DFT results

Calculations on orthorhombic BaSiO3 (Pnma) with r2SCAN+rVV10 yield an elastic shear modulus of 28 GPa and an E of 72 GPa.
With G0W0 with spin-orbit coupling, we obtain for hexagonal YGaO3 (P63cm) a calculated band-gap energy of 5.36 eV.
Calculations on the (114) surface of Mn2Fe5Al (I4/mmm) with r2SCAN yield a surface energy per unit area of 2.15 J/m².
With r2SCAN, we obtain for tetragonal AgCd2AlTe4 (I-42m) a V/N of 32.9 Å^3/atom.
Calculations on orthorhombic La2Co3 (Cmce) with r2SCAN yield an elastic shear modulus of 15 GPa and an E of 41 GPa.
With PBEsol+DMFT at 600 K, we obtain for tetragonal GaIr2O6 (P42/mnm) (double counting: following, bands: pbesol, kelvin: 600) a magnetic-ion contribution to the states at the poorer edge of the DMFT gap (0 if there is no gap or a wide band sets it) of 0.00 %.
With PBEsol, we obtain for antiperovskite Cr3GaN (Pm-3m) a V/N of 10.8 Å^3/atom.
Calculations on cubic In8BiP7 (F-43m) with r2SCAN+rVV10 yield a total magnetic moment per atom of 0.00 Bohr magnetons per atom.
With r2SCAN, we obtain for YZrF7 (P21) a K0 of 52 GPa.
Calculations on cubic RbKS (F-43m) with r2SCAN+rVV10 yield an elastic shear modulus of 8 GPa and an E of 21 GPa.
Calculations on orthorhombic Cd2ZnSe3 (Imm2) with r2SCAN yield a heat of formation of -0.79 eV/atom.
Calculations on the (100) orthorhombic Cu2VO5 surface (Pnnm) with r2SCAN yield a surface energy per unit area of 0.52 J/m².
Calculations on orthorhombic ThBN (Cmcm) with r2SCAN yield a K0 of 197 GPa.
With r2SCAN, we obtain for tetragonal AgAl3As2Te2 (P-4m2) a total magnetic moment per atom of 0.00 Bohr magnetons per atom.
Calculations on the (011) orthorhombic BaAu3Sb surface (Cmcm) with r2SCAN yield an E_vac − EF of 3.77 eV.
With r2SCAN, we obtain for Dy3Co3Cu (Cmcm) (remark: 4f moments left out) a total magnetic moment per atom of 0.00 Bohr magnetons per atom.